Formula  System  Functional  Remark  Lattice constant a [Å]  Lattice constant b [Å]  Lattice constant c [Å]  Volume per formula unit [Å³]  Largest deviation of a cell angle from 90° [degrees]
rutile TiO2 with 2 Sc for Ti and 1 O vacancy in 8 formula units  lowest arrangement found, (110) film clamped to the lattice of IrO2, space group Imm2, the ideal rutile cell's axes a ≤ b  PBEsol  not checked against measurements; for one orientation of the dopants  4.550  4.550  3.157  32.52  5.5